Calculated properties

Crystal, System, Theory, Remark, Result
clean Mo(110), "butyltrihydroxysilane adsorbed, cell footprint 1.12 nm²", transition-state theory on r²SCAN+rVV10, -, Arrhenius activation energy of molecular desorption (250 °C) 1.97 eV; log10 of the prefactor of molecular desorption in s⁻¹ (250 °C) 20.6; log10 of the rate constant of molecular desorption in s⁻¹ (150 °C) -2.8; log10 of the rate constant of molecular desorption in s⁻¹ (250 °C) 1.7; log10 of the rate constant of molecular desorption in s⁻¹ (350 °C) 4.7; log10 of the rate constant of molecular desorption in s⁻¹ (450 °C) 6.9
"SiOCH, modeled as methylated amorphous SiO2 with 2.8 Si-CH3 and 1.4 OH per nm²", "(1,3-cyclohexadiene)(p-cymene)ruthenium adsorbed, cell footprint 1.45 nm²", transition-state theory on r²SCAN+rVV10, not checked against measurements; one patch of a glass that a learned potential made; the slab may have a lower form, Arrhenius activation energy of molecular desorption (250 °C) 0.81 eV; log10 of the prefactor of molecular desorption in s⁻¹ (250 °C) 19.1; log10 of the rate constant of molecular desorption in s⁻¹ (150 °C) 9.4; log10 of the rate constant of molecular desorption in s⁻¹ (250 °C) 11.3; log10 of the rate constant of molecular desorption in s⁻¹ (350 °C) 12.5